Crystal  Space group  System  Functional  Minimum optical phonon frequency ω_min at the Γ point (imaginary modes negative) [cm-1]
trigonal Sn3S2Se4  P3m1  uniaxially strained by -0.5% along [0001]  HSE06+D3(BJ)  25.50